With DFT (r2SCAN), we obtain for Sn3Ru2Ti3 (P-62m, no. 189) an imaginary part of the dielectric constant due to interband transitions at 3 eV of 24 and an imaginary part of the dielectric constant due to interband transitions at 5 eV of 9.0.